At the PBE+D3 level, Sn2SiGe (space group P-4m2, No. 115) (remark: doubtful: it includes the strain energy of another functional's geometry) shows a ΔE_mix vs. P-4m2 SiGe3 and P-4m2 Sn3Si of 30.26 meV atom⁻¹.